Within DD-PBE0 on HSE06 geometries, a Mn substitutional on Mg (Mn_{Mg}) in rock-salt magnesium oxide (S = 2 center, net charge +1, near-D4h geometry) is found to have a sum of Mg atomic spin populations of 0.01 electrons, a sum of Mn atomic spin populations of 3.79 electrons and a sum of O atomic spin populations of 0.20 electrons.